DFT results

ZnAg4Pd5 (110) (space group P4/mmm), thickness t = 6.0 Å by HSE12 (remark: doubtful: it includes the strain energy of another functional's geometry) => surface energy per unit area 1.2 J/m²
Cu2PtCo (100) (space group I-4m2), thickness t = 7.4 Å by SCAN+rVV10 => density of states N(E) averaged over approximately E_F ± 0.2 eV 0.476 states/eV per atom, spin polarization near the Fermi level -36.80 %, maximum spin magnetic moment on a single atom 2.115 μ_B